| compound | space group | case | method | result |
|---|---|---|---|---|
| CoNi₇Ge₄Si₄ | Pm, #6 | under biaxial strain of +1% in the (010) plane | DFT-r2SCAN | longest Si–neighbour distance in the first coordination sphere 2.723 Å; out-of-plane strain normal to (010) -1.595 % |
| γ-Ca₂SiO₄ | Pnma, #62 | under biaxial strain of -1% in the (100) plane | DFT-PBEsol | longest Si–neighbour distance in the first coordination sphere 1.665 Å; out-of-plane strain normal to (100) 1.079 % |
| ordered Zr₀.₂₅Hf₀.₇₅Si | Pmm2, #25 | pressure: 12 GPa | DFT-PBE | longest Si–neighbour distance in the first coordination sphere 2.940 Å; dilatation ΔV/V -9.309 % |
| Ti3MoSi4 | Pmmm | - | DFT-PBEsol | longest Si–neighbour distance in the first coordination sphere 2.866 Å |